Simulation summary

At the DFT-HSE06 level, the nitrogen–tin complex (N_Ge–Sn_Ge) in germanium (Ge) (in its lowest form at each charge) shows a V_rel (q = +1, E_F = VBM) of -15.3 Å^3, a V_rel (q = +1, E_F = CBM) of -7.1 Å^3, a dΔE_f/dε for (001) in-plane biaxial strain (positive in tension), q = +1, ε_F = 0 at the VBM of 90 meV/%, a lowest slope of formation energy vs. tensile strain among defect orientations, uniaxial stress along [110], charge +1, Fermi level at the valence band maximum of 41 meV/% and a max ∂E_form/∂ε for [110] uniaxial stress, tension positive, maximum taken over orientations, charge state q = +1, ε_F = VBM of 47 meV/%.
At the DFT-HSE06 level, Ge on Al's site next to Zn on Al's site in α-Al2O3 (space group R-3c) (in its lowest form at each charge) (remark: the pair may not be bound; not checked against measurements) shows a V_rel (q = -2, E_F = VBM) of 18.6 Å^3, a V_rel (q = -2, E_F = CBM) of 2.2 Å^3, a dΔE_f/dε for (001) in-plane biaxial strain (positive in tension), q = -2, ε_F = 0 at the VBM of -738 meV/%, a lowest slope of formation energy vs. tensile strain among defect orientations, uniaxial stress along [100], charge -2, Fermi level at the valence band maximum of -291 meV/% and a max ∂E_form/∂ε for [100] uniaxial stress, tension positive, maximum taken over orientations, charge state q = -2, ε_F = VBM of -242 meV/%.